Simulation summary

Calculations on a N(i) center in monoclinic zirconia (charge 0, spin 1/2, about C1 symmetry, nucleus: Zr with 7 O at 2.05 to 2.35 Å and 1 N at 2.74 Å, 2.74 Å from the atom with the most spin) with DD-PBE0 on HSE06 geometries (remark: this charge is never the stable one; the isotropic part lacks core polarization) yield an axial ⁹¹Zr hyperfine coupling b (A∥ = a + 2b) of -0.68 MHz.